Calculated properties

With HISS + transition-state theory with r2SCAN prefactors, we obtain for H interstitial in amorphous Ga2O3 (N = 180 atoms, sample 3) (remark: a learned potential made the glass; the activation energy is too high, to judge by measurements) a diffusion activation energy of the defect (charge state +1, 100–400 °C) of 1.08 eV and a lg(D0 / cm² s⁻¹), charge state +1, Arrhenius fit over 100–400 °C of -2.0.
Calculations on an O atom (bonded to 1 In and 2 Ga; 3.13 Å from the defect) at interstitial H (charge -1; as a hydroxyl; nearest metals In at 2.6 Å, Ga at 2.6 Å, In at 2.7 Å, Ga at 2.8 Å and In at 2.8 Å) in a-InGaZnO (In:Ga:Zn = 2:3:1) with DFT (r2SCAN) (remark: such values missed their lab check; a learned potential made the glass; metals trap two of the electrons, and in HSE06 such forms are almost never as stable as charge +1; includes a lasting rearrangement of the glass) yield a ¹⁷O QCC (C_Q) of 2.67 MHz and a η (EFG) of 0.89.
With PBEsol on HSE06 geometries, we obtain for a pair made of Li replacing Mg and B replacing Mg in rock salt MgO (charge -1, spin 1/2, about Cs symmetry, nucleus: Mg with 6 O at 2.04 to 2.14 Å and 1 B at 2.51 Å, 2.51 Å from the atom with the most spin, mean of 2 alike) (remark: the isotropic part lacks core polarization) a ²⁵Mg isotropic hyperfine coupling constant of -6.80 MHz and a b(²⁵Mg) = (A∥ − a)/2 of -0.12 MHz.
With HSE06 at r2SCAN's lattice, we obtain for a pair made of N replacing O and Al replacing La in hexagonal La2O3 (charge +2, at a 4-fold site of O, C1 symmetry, local vibrational mode: the highest of 5, mainly a stretch of O-N) (remark: its lab check passed, but had no case like this) a harmonic frequency of 1119 cm^-1.
Calculations on H interstitial in amorphous In-Sn-O (In:Sn = 9:1) (average over sites) with DD-PBE0 (remark: a learned potential made the glass; not checked against measurements; some of its traps are shallow in r2SCAN, and may ionise in a larger cell) yield an energy difference at charge -1 (hydroxyl next to two trapped electrons minus hydride) of -0.23 eV.
Calculations on Re replacing Al in luzonite-type Ga3AlAs4 (ordered phase of the alloy) with G0W0@r2SCAN + r2SCAN relaxation energies (remark: spin-orbit coupling matters here, and is left out; less sure for a partly filled d or f shell; not converged with the cell's size; not checked against measurements) yield a (+1/0) thermodynamic transition level above the valence band edge of 0.48 eV.
Calculations on (CH3)3CNH2* → CH3C(CH2)(CH3)NH2* + H* on Mo(110) precovered with 5.3 Br/nm² (1.12 nm² surface supercell) with harmonic transition-state theory on optB88-vdW//rev-vdW-DF2 (remark: the same calculation in rev-vdW-DF2 missed its lab check on clean surfaces' barriers; the layer rearranges into a higher form than its reference, and a lower one may exist; any barrier to entering the layer is left out; may be too fast, as any rise to the separated fragments isn't counted) yield a log10 of the probability of reaction per impinging gas molecule at 300 °C, provided the layer does not block it of -3.3.
With DFT-PBEsol, we obtain for the band of the bend of CH bonded to two C and Hf (mixed with the bend of OH bonded to Si; skeletal bend at CH bonded to two C and Hf; the 5th highest in wavenumber of 5 such; 9 modes per cell) at the reacting site after the step O-Hf(C5H5)2Cl* + H2O → O-Hf(C5H5)2(OH)* + HCl (earlier: HfCp2Cl2 binds at O-H and loses Cl as HCl) on alpha-cristobalite SiO2 (101) surface carrying 4.9 × 10¹⁴ single silanols/cm² (1.6 nm² supercell) (remark: such values missed their lab check in r2SCAN+rVV10; another conformer than in r2SCAN+rVV10; the product may have lower forms) an intensity-weighted centroid of the harmonic frequencies of 812 cm^-1.
With HSE06 on r2SCAN geometries, we obtain for S_Te substitutional defect at a 30° Shockley partial with Zn core in ZnTe (F-43m, #216) (Burgers vector 1/6⟨112⟩, line along ⟨110⟩, glide plane (111), core structure: glide set, unreconstructed, one defect per 17.3 Å of line) (remark: the same calculation in r2SCAN missed its lab check in Si) an Eb to the dislocation (q = 0, Eb > 0 attractive) of 0.20 eV.
With r2SCAN on r2SCAN+rVV10 geometries, we obtain for intact adsorbed SiMe3(OH) on Ru(0001), with a quarter layer of O in hcp hollows (2×2) (coverage 0.99 per nm²) a work function after adsorption of 4.26 eV.
With DFT (r2SCAN), we obtain for Pd replacing Ta in ferroelectric LiTaO3 (R3c, #161) (remark: the spin is unsure) a Pd local moment for q = -4 (PAW sphere) of 0.78 μB.
With PBEsol on rescaled r2SCAN geometries, we obtain for the bound H–vacancy pair, with the vacancy on the W site, in WSi2 (I4/mmm, #139) (H adjacent to 1 Si) (remark: not checked against measurements) an Eb of interstitial H to the vacancy (no ZPE, Eb > 0 for attraction) of 0.63 eV and a vacancy trap binding energy for the hydrogen interstitial (attraction positive, r2SCAN ZPVE included) of 0.66 eV.